Computed values

IrNb3Mo2Te8 (P1) by r2SCAN+rVV10 => density 7.61 g/cm³, energy above competing phases 84 meV/atom, cohesive energy 4.67 eV/atom, states at Fermi level 0.28 per eV per atom